Calculated properties

Crystal	Space group	System	Functional	Result
ZrMoN2	P-3m1	-	PET-OMat-S (machine-learned potential)	frequency of the lowest Γ-point optical mode (negative values denote imaginary frequencies) 144.9 cm-1
TiGeO4	Cmmm	-2% biaxial strain in the (100) plane	DFT-PBE	frequency of the lowest Γ-point optical mode (negative values denote imaginary frequencies) 49.54 cm-1; ε_∞ (isotropic average) 5.881
SiGe	R-3m	+1% biaxial strain in the (0001) plane	Tersoff (force field)	frequency of the lowest Γ-point optical mode (negative values denote imaginary frequencies) 140.1 cm-1
In3AlGa2Sb6	P31m, trigonal	-	PET-OMat-S (machine-learned potential)	frequency of the lowest Γ-point optical mode (negative values denote imaginary frequencies) 33.13 cm-1